We ran PBEsol + defect scattering theory on RhSi [P213] (remark: not checked against measurements; this defect holds the excess only above a site fraction of about 1e-04 at 400 °C; only the initial slope, as a whole at.% may add far less) and found that its residual resistivity per at.% of excess Rh (dilute limit, with Rh on Si's site as the compensating defect) is 727 μΩ cm.